compound; symmetry; case; functional; result
NbNi4; R-3m; -; BEEF-vdW; "density of states within about 0.2 eV of the Fermi level 1.563 states/eV per atom; spin polarisation near the Fermi level -57.23 %; largest spin moment on one atom 0.619 μB"
Bi3Se4; R-3m; +2% uniaxial strain along [0001], other dimensions held; rev-vdW-DF2; "density of states within about 0.2 eV of the Fermi level 0.411 states/eV per atom; energy relative to the unstrained cell 1.036 meV/atom; uniaxial stress, positive in tension 0.579 GPa"